* hydroxylated α-cristobalite SiO2(101) (single silanols, 4.9 OH/nm²), Mo atom (in Cl3HMoO; bonded to O and 3 Cl, and to O of the surface) of the adsorbed product of the step O-MoCl4* + H2O → O-MoCl3(OH)* + HCl (earlier: MoCl5 binds at O-H and loses Cl as HCl), adsorbate coverage of 0.61 per nm²: r²SCAN+rVV10 (remark: the product may have lower forms) Mo-O bond distance 1.86 Å, Mo-Cl bond length (min) 2.26 Å, length of the longest molybdenum–chlorine bond 2.42 Å, Mo–O bond length to the surface 1.80 Å, height relative to the topmost heavy atom of the surface before adsorption 1.4 Å
* free-standing HfO2 slab (parent phase: tetragonal P42/nmc, orientation: (100), cation layers: 8), hkl in the 3.6 × 3.6 × 5.2 Å cell setting, O → 2 Cl substitution at a coverage of 1 per 37 Å² on each surface: one-shot HSE06 on r²SCAN+rVV10 orbitals and geometries (remark: not checked against measurements; it may have no barrier to the lower form; rough, as the bare film leaves this phase; only metastable) energy of the exchange reaction between the bare film and HCl, evolving H2O, per O replaced by 2 Cl (negative if exothermic) -1.656 eV
* bare (110) face of tungsten, reaction MoCp2H2 → C10H11Mo* + H* (by C-H scission; MoCp2H2 = bis(cyclopentadienyl)dihydridomolybdenum) at a full inhibitor layer of acetylacetone (enol) (bound by Hacac → C5H7O2* + ½ H2; 2.7 per nm²), 1.48 nm² supercell: optB88-vdW//r²SCAN+rVV10 (remark: not checked against measurements; the inhibitors move aside, over an unknown barrier) saddle-point energy relative to the isolated reactants 2.18 eV, activation barrier relative to the adsorbed state 2.87 eV, E(adsorbed products) − E(separated reactants) 1.53 eV
* InGaZnO4 in the amorphous state, O atom (bonded to 1 Ga and 2 Zn; to 1 In, 1 Ga and 2 Zn without the defect; 3.02 Å from the defect) at an O vacancy (charge 0; the missing O was bonded to 1 Ga and 2 Zn; nearest metals Ga at 1.5 Å, Zn at 1.5 Å, Zn at 2.2 Å, Ga at 3.2 Å and Ga at 3.6 Å): DFT-r2SCAN (remark: not checked against measurements; a learned potential made the glass; with the core hole its sign may differ) initial-state O 1s core-level binding energy shift relative to the O average in the defect-free film 0.04 eV, initial-state ΔBE(O 1s) vs. the same atom without the defect -0.03 eV
* wurtzite ZnO in P63mc, Au on Zn's site, charge 0, spin 1/2, about Cs symmetry, nucleus: O with 3 Zn at 1.94 to 2.02 Å and 1 Au at 2.04 Å, 2.04 Å from the atom with the most spin, mean of 2 alike: r²SCAN on HSE06 geometries (remark: in a test radical the isotropic part was over 25% off the all-electron value) Fermi contact hyperfine coupling a_iso of ¹⁷O -14.3 MHz, ¹⁷O axial hyperfine parameter b with A∥ = a + 2b -15.2 MHz
* dissociation of adsorbed NCCN into adsorbed CCN and N on Rh(211): harmonic transition-state theory on r²SCAN+rVV10//rev-vdW-DF2 (remark: the same calculation in rev-vdW-DF2 missed its lab check on barriers; the slab's lower magnetic state isn't used) log₁₀ of the forward rate constant kf (s⁻¹) at 200 °C 1.8, log₁₀ of the forward rate constant kf (s⁻¹) at 300 °C 3.9, log₁₀ of the forward rate constant kf (s⁻¹) at 400 °C 5.4, log₁₀(k_−1/s⁻¹), reverse step, per site with θ = 1 for each reacting adsorbate, T = 300 °C -3.6
* asymmetric 21.8° grain boundary (1 -5 3)/(1 -17 5) (Σ21) in bcc Mo: PBEsol + Landauer transport (remark: the same calculation in r2SCAN missed its lab check; may not be converged) AR 0.808 fΩ m², mean electron reflection probability for incidence from the (1 -5 3) grain 49.8 %, mean electron reflection probability for incidence from the (1 -17 5) grain 51.0 %, Landauer conductance per unit area 0.6233 ×10¹⁵ S/m²
* CCCC(ads) → CCC(ads) + C(ads) on Ru(0001): rev-vdW-DF2 carbon–carbon distance in the transition structure (bond being broken) 1.99 Å, abs(ν_imag) at the TS, rigid slab 407 1/cm, q_Bader(ads) at the TS -1.42 e, change in forward activation energy on including zero-point energy -0.04 eV
* aqueous cleavage of the Si-O bond of Si(OH)3-OB(OH)3⁻ (a cluster model of borosilicate glass) by F⁻, 3 extra explicit H2O, [etchant] = 1 M, associative pathway: r²SCAN-D4/SMD//B3LYP-D4 (remark: this method missed its lab check; in ωB97M-V/SMD it lies below a neighboring minimum, so is no barrier from that side; continuum solvation is poor at so high a charge) Gibbs free energy change from the isolated reactants to the second transition state (hydrogen transfer) at 25 °C 57.2 kJ mol⁻¹
* orthorhombic LaPt in Cmcm, no. 63: LAK (remark: not checked against measurements) G/A (ballistic) across (001) 0.794 ×10¹⁵ S/m², G/A (ballistic) across (100) 0.631 ×10¹⁵ S/m², G/A (ballistic) across (010) 0.548 ×10¹⁵ S/m², G/A (ballistic) across (110) 0.641 ×10¹⁵ S/m², G/A (ballistic) across (101) 0.746 ×10¹⁵ S/m², G/A (ballistic) across (011) 0.760 ×10¹⁵ S/m²
* the reaction CH3CNCH3* → CH3NCCH2* + H* on Cu(111): optB88-vdW//rev-vdW-DF2 (remark: not checked against measurements) reaction energy with each species adsorbed separately 0.87 eV
* SiI3OCH(CH3)2 adsorbed on Si/Ti-terminated C54-TiSi2(131) (axes a < b < c): detailed balance with unit sticking on RPBE//rev-vdW-DF2 (remark: the same calculation in rev-vdW-DF2 missed its lab check on binding energies; an adsorbate has partly split; some starts fell apart, so it may be short-lived) log10 k_des(200 °C) in s⁻¹ 9.5, log10 k_des(300 °C) in s⁻¹ 11.0, log10 k_des(400 °C) in s⁻¹ 12.0
* monoclinic HfO2, space group P21/c, anion-doped with nitrogen (3.12% of anion sites) and containing 1.56% compensating oxygen vacancies, no external stress, supercell composition Hf32O61N2: HSE06 on r²SCAN+rVV10 geometries (remark: not checked against measurements) total energy difference with respect to the polar Pca2_1 polymorph -78.5 meV per formula unit